Computed values

MgScZr2 (P4mm, #99), (110) facet, 4.5 Å thick by rev-vdW-DF2 -> calculated energy band gap 0.00 eV
La2Cu2GeSn (P-6m2, #187) by LDA -> DOS within ~0.4 eV of E_F 0.537 states/eV per atom
CaAg2SnS4 (I-42m, #121) by vdW-DF2 -> m_h* (harmonic average over directions) 0.546 m₀
InAlS3, sheet by HSE06 -> CBM depth below vacuum 4.33 eV
ScNiGe (Pnma, #62), (010) facet, 6.1 Å thick by LDA -> work function 4.19 eV
VPtB (Cmcm, #63), (001) facet, 5.8 Å thick by r2SCAN -> mean nearest-neighbour distance 2.030 angstrom, separation of the film's two opposite outermost atomic planes 4.425 angstrom, closest atom–atom distance 1.718 angstrom
Sr2Pd4Zn3In (P-4m2, #115), neutral Zn vacancy (V_Zn) (5-fold site), supercell size: 30 atoms, reference: pure elements by r2SCAN -> E_f 1.37 eV
Sn5Ge11 (P-4m2), neutral Sn vacancy (site 2 of 3), 32-atom cell by HSE06 (remark: doubtful) -> total magnetization of the cell 0.248 μ_B, largest single-site spin moment (m_max) 0.013 μ_B
YCuF6 (R-3) by DD-PBE0 -> calculated energy of the lowest unoccupied state relative to the highest occupied state 5.837 eV, largest single-site spin moment (m_max) 1.388 μ_B
Pd3Te4 (R-3m) by PET-OMAD-S (machine-learned potential) -> c44 11.17 GPa, isotropic Poisson ratio (VRH) 0.396, isotropic aggregate V_P 3.187 km/s, speed of sound (shear waves, polycrystal) 1.320 km/s, θ_D from the mean sound velocity 156.8 K
Sc3Au2Cu (P4/mmm, #123) by SevenNet-0 (machine-learned potential) -> c44 21.09 GPa, isotropic Poisson ratio (VRH) 0.427, isotropic aggregate V_P 3.679 km/s, speed of sound (shear waves, polycrystal) 1.311 km/s, θ_D from the mean sound velocity 166.3 K
Ru2Ni3Al5 (Cmmm, #65), (100) facet, 6.1 Å thick by PBEsol -> surface energy σ 2.21 J/m2
Ru2GeSi (Fm-3m, #225), Co on the Ru site (Co_Ru), 1 in every 16 substituted by SevenNet-0 (machine-learned potential) -> substitution energy 0.44 eV
Ca3Mg2Ag (P4/mmm, #123), In on the Mg site (In_Mg), 1 in every 8 substituted by HSE06 -> substitution energy -0.92 eV
CaAu2Al (Pnma, #62), In on the Al site (In_Al), 1 in every 8 substituted by LDA (remark: doubtful: it includes the strain energy of another functional's geometry) -> substitution energy 0.68 eV
TiAg2 (P6/mmm), (10-11) surface, 11.1 Å film by rev-vdW-DF2 -> work function 4.54 eV